First-principles data

PbAs2Se4 (space group R-3m) by r2SCAN+rVV10 shifted to the HSE06 gap -> static refractive index n(0) 4.94, high-frequency dielectric constant 24.4, index of refraction at 589 nm 6.88, long-wavelength Δn 0.160, Δn(589 nm) 0.848, photon energy at which the direct absorption coefficient reaches 1 μm⁻¹ 1.19 eV
PtNb₄Ta₄ (space group No. 139) by r²SCAN -> N(EF) including spin-orbit coupling 0.74 per eV per atom, cohesive energy per atom with spin-orbit coupling (SOC) 6.97 eV atom⁻¹
Pt₉FeTa₂ (space group No. 123) by r²SCAN -> net magnetization 0.00 Bohr magnetons per atom
SnTlNaF₆ (space group No. 149) by r²SCAN -> effective mass of holes in the a–b plane 1.9 m_0, hole effective mass along the c axis 1.5 m_0